Simulation summary

| Crystal | System | Method | Remark | Result |
|---|---|---|---|---|
| the reaction CuI* → Cu* + I* on Al-terminated θ-CuAl2(001) precovered with 3.4 CH3CH(CH2)CH3 per nm² | 1.46 nm² cell | rev-vdW-DF2 | this method puts whole depositions too far uphill; the surface itself rearranges | ΔE of reaction with adsorbates at infinite separation -0.37 eV |
| gaseous TaCl2(OH)⁻ | doublet, rearranged, anion of: dichloro(hydroxo)tantalum | ωB97X-D3(BJ) | - | zero-point vibrational energy (ZPVE) 0.366 eV; harmonic frequency of the softest vibrational mode 70 cm-1; highest harmonic vibrational frequency 3479 cm-1 |